First-principles data

A sheet of FeSe (-1% biaxial strain in its plane) was studied in DFT (PBEsol) (remark: doubtful), where its lowest ω_opt(Γ) (< 0 if imaginary) equals 147.6 cm-1.
Co₂PBr (P6̄m2) was studied in r2SCAN meta-GGA (remark: doubtful), where its N(E) within ~0.2 eV of E_F equals 0.344 states/eV per atom.
Within r2SCAN meta-GGA, Sn₅C₃ (Cm) is found to have a formation energy per atom of 0.91 eV per atom.
Within PET-OMat-S (machine-learned potential), TiV₂NbO₈ (Pm) is found to have a lowest ω_opt(Γ) (< 0 if imaginary) of 34.29 cm-1.
Within DFT (PBE), a sheet of ZrPI (isotropic in-plane strain of +2%) is found to have a m_h* (harmonic average over directions) of 0.367 m₀.
A sheet of CaH2O2 (+3% biaxial strain in its plane) was studied in DFT (PBE), where its energy relative to the unstrained structure equals 6.651 meV/atom and its mean in-plane stress (σ_xx + σ_yy)/2 (negative in compression) equals 1.676 N/m.
WTiMo₂Te₈ (Cm) ((100)-plane biaxial strain: +1%) was studied in rev-vdW-DF2, where its theoretical band gap equals 0.00 eV.
normal spinel Mg2SnO4 (Fd-3m) was studied in DFT (PBE), where its Voigt–Reuss–Hill shear modulus equals 66.91 GPa, its Hill-averaged Young's modulus equals 173.1 GPa, its elastic tensor component C11 equals 192.6 GPa, its elastic tensor component C12 equals 113.5 GPa and its elastic tensor component C44 equals 95.14 GPa.